First-principles data

At the HSE06 level, the (Ga_Ti–H_i) defect complex in rutile TiO2 (charge -1, spin 1/2, about C1 symmetry, nucleus: H with 1 O at 0.98 Å, part of the defect, 5.62 Å from the atom with the most spin) shows an isotropic ¹H hyperfine coupling a of 0.00 MHz, an axial ¹H hyperfine coupling b (A∥ = a + 2b) of 0.37 MHz and a net spin on the atom (in its Voronoi cell) of 0.000 electrons.
At the r²SCAN+rVV10 level, a dangling bond on a Ga atom back-bonded to two As and one O, near the interface between Al2O3 and In0.5Ga0.5As(001) terminated by cations (0.5 Å into the In0.5Ga0.5As from interface 1, the upper cation-terminated (001) face of In0.5Ga0.5As against Al2O3, total charge 0, reaction: among the atoms of Ga• + HCl, a step that breaks As-In, In-O, O-Al and Cl-H and forms In-O, In-Cl, Ga-H and Al-O) (remark: one path at one site in one model; an end point may not be fully relaxed; the reactants have a lower arrangement; not checked against measurements) shows an energy of the initial state relative to the neutral dangling bond alone and HCl in the gas of -0.40 eV.